{"compound": "α-gallium nitride", "system": "Fe–S defect pair (FeGa–SN), charge 0, spin 2, about Cs symmetry, nucleus: Ga with 4 N at 1.91 to 1.97 Å, 3.23 Å from the atom with the most spin, mean of 2 alike", "method": "HSE06", "remark": "the isotropic part lacks core polarization", "gallium-69 contact hyperfine constant [MHz]": 11.2, "anisotropic part (A∥ − a_iso)/2 of the ⁶⁹Ga hyperfine interaction [MHz]": 0.82}
{"compound": "theta-alumina", "system": "Ga–Hf defect pair (GaAl–HfAl), charge 0, spin 1/2, on the Al site with 4 O at a mean 1.77 Å and the Al site with 6 O at a mean 1.93 Å, about C1 symmetry, nucleus: Ga with 4 O at 1.86 to 1.87 Å, part of the defect, 2.93 Å from the atom with the most spin", "method": "DD-PBE0 on HSE06 geometries", "remark": "this charge is never the stable one; the isotropic part lacks core polarization", "gallium-69 contact hyperfine constant [MHz]": 545, "anisotropic part (A∥ − a_iso)/2 of the ⁶⁹Ga hyperfine interaction [MHz]": 28.8}